Simulation summary

- CsCl-type LiAg (space group Pm-3m): TASK (remark: not checked against measurements) combined area of the spin-up and spin-down Fermi surfaces 30.2 Å⁻², mean Fermi velocity v_F 13.1 ×10⁵ m/s, DOS at E_F 0.235 states/(eV atom)
- gaseous Ta(NtBu)H2⁻, anion of: (tert-butylimido)dihydridotantalum: ωB97M-V//ωB97X-D3(BJ) (remark: a ground state's spin is unsure) ground-state 2S + 1 value 3
- nitrided SiO2 on Si(001), Si dangling bond (backed by three Si, a centre of the Pb family) near the interface, 1.0 Å into the Si from interface 1, total charge 0, reaction: Si• + H2 → Si-H + H: r2SCAN (remark: one path at one site in one model; the released atom ends up bonded, not free; the same calculation in HSE06 missed its lab check) E_a (forward) 0.24 eV, barrier height for the reverse reaction 0.26 eV, energy of reaction (final minus initial state) -0.02 eV
- gaseous GaO2⁺, triplet, cation of: gallium dioxide: ωB97X-D3(BJ) (remark: a ground state's spin is unsure) harmonic frequency ω_1 (of 4 modes, lowest first) 163 cm-1, harmonic frequency ω_2 (of 4 modes, lowest first) 167 cm-1, harmonic frequency ω_3 (of 4 modes, lowest first) 684 cm-1, harmonic frequency ω_4 (of 4 modes, lowest first) 853 cm-1
- gaseous Mg(SiH3)Cl, name: chloro(silyl)magnesium: binary-encounter-Bethe (BEB) theory on Hartree-Fock orbitals with an ωB97M-V threshold (remark: not checked against measurements) total electron-impact ionization cross section at the peak 10.6 Å², electron kinetic energy at the ionisation cross-section peak (E_peak) 58 eV
- InGaZnO4 (IGZO) (space group P2/m, No. 10), N–Sn complex (N_O–Sn_In), ordered-cation model, ground-state structure for each q: HSE06 (remark: the pair may not be bound; not checked against measurements) relaxation volume for q = +1, E_F at the VBM 3.1 Å3, Ω_rel for q = +1 with E_F at the conduction-band minimum 6.8 Å3
- H interstitial in 1:3:2 (In:Ga:Zn) amorphous In-Ga-Zn oxide, 168-atom supercell, sample 7: HSE06 (relaxed in HSE06) (remark: a learned potential made the glass; not checked against measurements; the RPA puts such levels lower in energy) (+1/-1) CTL below the CBM (minimum-energy site for each charge, hydridic H only at -1) -0.37 eV, energy of the conduction band minimum relative to the (+1/-1) transition level, between each charge state's most favourable site -0.12 eV
- amorphous SiO2 with 4.1 OH/nm², band of the rock of CH3 bonded to C (mixed with the C-C stretch of CH3 bonded to C; rock of CH3 bonded to N; the lower in wavenumber of 2 such; 2 modes per cell) at the reacting site after the step O-H* + O-Hf(NEtMe)3* → (O)2Hf(NEtMe)2* + HNEtMe (earlier: Hf(NEtMe)4 binds at O-H and loses NEtMe as HNEtMe), slab model with a cell area of 1.5 nm²: r²SCAN+rVV10 (remark: such values missed their lab check in r2SCAN+rVV10; one small patch, and a learned potential made the glass; the product may have lower forms) harmonic vibrational frequency of the band's lowest mode 899 cm-1, harmonic wavenumber of the highest mode in the band 905 cm-1, band position in the harmonic approximation with the electric vector perpendicular to the surface 904 cm-1, harmonic wavenumber for an electric field parallel to the surface 899 cm-1
- one NH3 molecule on freestanding O-doped porous graphene (pore of one missing six-atom ring, 6 substitutional O atoms at the rim), at the saddle point for passage through the sheet: r²SCAN+rVV10 hole enlargement (displacement away from the guest in the sheet plane, averaged over the nearest atoms) 0.03 Å, maximal single-atom displacement in the host sheet 0.03 Å, substrate deformation energy 0.02 eV, net spin moment 0.00 μB
- gas-phase reaction e + Ir(CO)(PF3) → CO⁺ + Ir(PF3) + 2e: CCSD(T)//ωB97X-D3(BJ) (remark: not checked against measurements) reaction threshold energy from thermochemistry at 0 K 15.86 eV
- wurtzite aluminum nitride, Fe-for-Al substitution (Fe_Al), charge q = 0, 2S = 5: HSE06 nearest-neighbor Fe–N distance (3 N atoms) 1.95 Å, spring constant along the Fe–N axis for each of the 3 nearest N atoms 9.0 eV/Å², distance between Fe and its 4th closest N neighbour 1.97 Å, k_stretch(Fe–N) for the 4th nearest N 7.7 eV/Å²
- an isolated pair of neutral N and K atoms, lowest electronic state found, head-on collision, by centre-of-mass energy: scalar-relativistic r²SCAN (remark: not checked against measurements) closest-approach distance at 1000 eV 0.334 Å, closest-approach distance at 3000 eV 0.2022 Å